CsRbAuAs in P2_1/m, No. 11
functional: r²SCAN+rVV10
me* along b: 0.26 m_0
me* at 9° from a: 0.45 m_0
effective mass of electrons at an angle of 9° to the normal of the ab plane: 0.57 m_0